DFT results

According to r2SCAN, hexagonal LaPt$_4$Zn (P$\bar{6}$m2) has an electron occupation of the 3d subshell per zinc atom of 9.9 and a normalized first moment of the occupied Zn 3d projected density of states about E$_F$ of -7.51 eV.

According to r2SCAN, orthorhombic O$_4$OsSr (Pbcm) has an electron occupation of the 5d subshell per osmium atom of 5.1, a normalized first moment of the occupied Os 5d projected density of states about E$_F$ of -5.47 eV, an electron occupation of the 2p subshell per oxygen atom of 4.9 and a normalized first moment of the occupied O 2p projected density of states about E$_F$ of -4.18 eV.

According to r2SCAN, Cm3CoAl3Ge2 (P-62m) has a V$_{zz}$ at the Co nucleus of 3.28 ×10²¹ V/m², a (V$_{xx}$ − V$_{yy}$)/V$_{zz}$ at the Co site of 0.00, a Co quadrupolar coupling constant C$_Q$ (absolute value) of 33.3 MHz, a highest Co NQR frequency of 7.13 MHz, a V$_{zz}$ at the Al nucleus of -2.59 ×10²¹ V/m² and a (V$_{xx}$ − V$_{yy}$)/V$_{zz}$ at the Al site of 0.04.

At the r2SCAN level, tetragonal Pt$_6$SnTe$_2$ (I4mm) shows a minimum platinum–tellurium bond distance d$_{min}$ of 2.53 angstrom, a minimum platinum–tin bond distance d$_{min}$ of 2.81 angstrom and a minimum Pt–Pt interatomic distance of 2.84 angstrom.

According to r2SCAN + spin-orbit coupling, monoclinic Hg$_3$O$_{10}$SeTe$_2$ (P2$_1$) has a valence-band spin splitting Δ$_v$ of 18 meV, a valence-band linear Rashba/Dresselhaus spin-splitting coefficient of 0.15 eV Å, a magnitude of the conduction-band spin splitting of 0.00 meV and a SOC-induced spin-splitting parameter α (conduction band) of 0.07 eV Å.

According to r2SCAN, hexagonal C$_2$SnTi$_4$Zn (P$\bar{6}$m2) has a V$_{zz}$ at the C nucleus of 0.17 ×10²¹ V/m² and a (V$_{xx}$ − V$_{yy}$)/V$_{zz}$ at the C site of 0.00.

According to HSE06, triclinic Cs$_2$F$_7$Hg$_2$ (P$\bar{1}$) has a theoretical E$_{gap}$ of 0.71 eV.

According to r2SCAN+rVV10, orthorhombic rubidium monophosphide (Pnma) has a heat of formation of -0.45 eV atom⁻¹.

According to r2SCAN+rVV10, monoclinic H$_{10}$N$_6$P$_2$S (P2$_1$/c) has a valence-band separation E$_{v1}$ − E$_{v2}$ of 0.00 eV.

According to r2SCAN, orthorhombic Nb$_5$Pd (Cmmm) has an optical reflectivity R at 450 nm of 59 %, an optical reflectivity R at 550 nm of 65 %, an optical reflectivity R at 633 nm of 70 % and an optical reflectivity R at 650 nm of 70 %.

According to r2SCAN, CsCl-type MgNd has an optical dielectric constant (real part, 633 nm) of -5.5 and an imaginary permittivity ε″ at 633 nm of 24.

At the r2SCAN+rVV10 level, triclinic C$_{15}$H$_{13}$Cl$_2$N$_3$O$_5$Pt (P$\bar{1}$) shows a minimum hydrogen–oxygen bond distance d$_{min}$ of 0.97 angstrom, a minimum hydrogen–carbon bond distance d$_{min}$ of 1.08 angstrom, a minimum nitrogen–carbon bond distance d$_{min}$ of 1.34 angstrom, a minimum oxygen–chlorine bond distance d$_{min}$ of 1.44 angstrom, a minimum nitrogen–platinum bond distance d$_{min}$ of 1.93 angstrom and a minimum platinum–chlorine bond distance d$_{min}$ of 2.31 angstrom.

At the r2SCAN level, 121Sb Mössbauer spectroscopy of cubic Ru$_4$Sb$_{12}$Y (Im$\bar{3}$) shows a Sb isomer shift relative to InSb of -0.32 mm/s, a Mössbauer quadrupole coupling of antimony of 8.46 mm/s, a V$_{zz}$ at the Sb nucleus of -19.3 ×10²¹ V/m² and a (V$_{xx}$ − V$_{yy}$)/V$_{zz}$ at the Sb site of 0.44.

According to r2SCAN, tetragonal Al$_8$CuSc$_2$ (P4/mmm) has an average imaginary part of the interband relative permittivity (800–2500 nm) of 31.

At the r2SCAN level, tetragonal Ni$_3$ScTi$_2$ (P4/mmm) shows a B$_0$ of 145 GPa.

According to r2SCAN, La4RhSi (C2/c) has a ratio of absorption cross-section to particle volume for a small sphere suspended in water at wavelengths of 400 to 700 nm of 16 μm²/μm³ and a ratio of absorption cross-section to particle volume for a small sphere suspended in water at wavelengths of 700 to 1350 nm of 5.2 μm²/μm³.

At the r2SCAN level, tetragonal F$_8$NaOs (P4/nmm) shows a modulus of the Os atomic spin moment with SO coupling of 0.46 Bohr magnetons.

According to r2SCAN, monoclinic AgMoO$_6$Sr$_2$ (P2$_1$/c) (remark: elastically unstable) has an elastic stiffness constant C$_{11}$ of 173 GPa, an elastic stiffness constant C$_{12}$ of 94.4 GPa, an elastic stiffness constant C$_{13}$ of 85.4 GPa, an elastic stiffness constant C$_{22}$ of 151 GPa, an elastic stiffness constant C$_{23}$ of 84.0 GPa and an elastic stiffness constant C$_{33}$ of 237 GPa.

At the r2SCAN level, Ba2Ir2In (C2/c) shows an unscreened Drude plasma energy of 2.60 eV, a minimum Drude plasma frequency over polarization directions of 1.90 eV, a lowest plasmon energy of 10.75 eV, a solar absorptivity of the opaque material of 52 %, a daylight transmission at 10 nm thickness of 27 % and a hyperbolic window width of 0.00 eV.

According to r2SCAN, Sc5Pt2Ga5 (C2/m) has a heat of formation of -0.87 eV atom⁻¹.

According to r2SCAN, tetragonal AlRu$_3$Ti$_2$ (P4/mmm) has a mean atoms-in-molecules (AIM) basin volume for Ti of 8.9 Å3, a mean atoms-in-molecules (AIM) basin volume for Ru of 20.2 Å3 and a mean atoms-in-molecules (AIM) basin volume for Al of 5.7 Å3.

According to r2SCAN, tetragonal Ga$_4$La$_2$MgZn$_3$ (P$\bar{4}$m2) has an elastic stiffness constant C$_{11}$ of 122 GPa, an elastic stiffness constant C$_{12}$ of 34.8 GPa, an elastic stiffness constant C$_{13}$ of 56.8 GPa, an elastic stiffness constant C$_{33}$ of 110 GPa, an elastic stiffness constant C$_{44}$ of 56.3 GPa and an elastic stiffness constant C$_{66}$ of 48.5 GPa.

According to r2SCAN+rVV10, Ni2HfTe3 (P21/m) has a nickel 3d density of states at the Fermi energy per eV per nickel atom of 0.98, a hafnium 5d density of states at the Fermi energy per eV per hafnium atom of 0.40, a tellurium 5s density of states at the Fermi energy per eV per tellurium atom of 0.012 and a tellurium 5p density of states at the Fermi energy per eV per tellurium atom of 0.44.

At the HSE06 level, monoclinic AgS$_3$SbSr (P2$_1$/m) shows a theoretical min. direct gap of 1.54 eV, a theoretical band-gap energy (incl. SOC) of 1.41 eV and a theoretical direct gap E$_g$,dir with spin-orbit coupling included of 1.46 eV.